| Compound | Symmetry | Method | Static dielectric constant κ | experimental value |
|---|---|---|---|---|
| Al₄ZnAs₄Se | #160 | DFT-r2SCAN | 10.2 | - |
| InAlB₂O₆ | #148 | DFT-r2SCAN | 8.8 | - |
| VCu₃TeS₃ | #160 | DFT-r2SCAN | 8.2 | - |
| KPO2NH | R-3 | DFT-r2SCAN | 5.7 | - |
| ZnBa₂Si₂O₇ | #15 | DFT-r2SCAN | 9.0 | static permittivity = 7.5 (ceramic, at microwave frequency) |
| TaScSi₂O₈ | #119 | DFT-r2SCAN | 13.2 | - |
| BaCl2 | P-62m | r2SCAN and r2SCAN+rVV10 | 9.6 | BaCl2 (Pnma): static permittivity = 9.81 (298 K) |
| BaCaGaF7 | P2/c | DFT-r2SCAN | 8.9 | - |
| BiVO₅P | #2 | r2SCAN+U and HSE06 | 11.9 | - |
| HfMnO₃ | #148 | r2SCAN+U and HSE06 | 16.5 | - |
| Cr₂GaKO₈ | #12 | DFT-r2SCAN | 7.7 | - |
| ZrHfBa₂O₆ | #225 | DFT-r2SCAN | 44.6 | - |
| BiBa₂O₄ | #5 | DFT-r2SCAN | 26.7 | - |
| In₄GeS₄ | #205 | DFT-r2SCAN | 11.6 | - |
| ordered Ba₀.₈Sr₀.₂F₂ | #87 | DFT-r2SCAN | 7.6 | - |
| Ni₅O₈ | #12 | PBEsol+U | 13.5 | - |
| MgZrO₃ (magnesium zirconium trioxide) | #148 | DFT-r2SCAN | 15.2 | - |
| Al₂SrBa₂As₄ | #12 | r2SCAN and r2SCAN+rVV10 | 16.7 | - |
| CuTb₃SiS₇ | #173 | DFT-r2SCAN | 15.1 | - |
| Zn(BF₄)₂ (zinc fluoborate) | #15 | r2SCAN and r2SCAN+rVV10 | 3.8 | - |
| RhBiSe | #198 | DFT-r2SCAN | 35.0 | - |
| MoIn₂Ba₃O₉ | #164 | DFT-r2SCAN | 37.4 | - |
| CuCsO | #63 | r2SCAN and r2SCAN+rVV10 | 8.9 | - |
| AlCo₄CuSe₈ | #216 | DFT-r2SCAN | 16.6 | - |
| ordered Mg₀.₁₂₅Zn₀.₈₇₅O | #8 | DFT-r2SCAN | 8.5 | - |
| ordered Ba₀.₂Sr₀.₈S | #71 | r2SCAN and r2SCAN+rVV10 | 11.0 | - |
| GeSi₂Se₆ | #15 | r2SCAN and r2SCAN+rVV10 | 9.3 | - |
| W₂CuYO₈ | #13 | DFT-r2SCAN | 20.5 | - |
| normal spinel lithium zinc chloride | - | DFT-r2SCAN | 8.0 | - |
| beta-anhydrous magnesium sulfate | - | DFT-r2SCAN | 8.0 | MgSO4 (phase not stated): static permittivity = 8.2 (293 K, at 500 kHz) |
| AgFeSe₂O₈ | #12 | r2SCAN+U and HSE06 | 10.4 | - |
| SrSnWO6 | P-31c | DFT-r2SCAN | 15.8 | - |